Task: estimate the r2SCAN+rVV10 result for monoclinic TaV2Te6 (C2/m, #12).
Answer: largest local moment 1.86 μB, volume magnetization μ0M 0.17 T and absolute value of the spin polarization at EF 50 %

Q: What does r2SCAN meta-GGA give for triclinic Gd8Sc8W7TeO48 (P1, #1) (remark: the magnetic order is undecided)?
A: The largest local moment is 6.88 μB and the energy of the lowest non-ferromagnetic order relative to the ferromagnetic state is -1 meV per magnetic atom.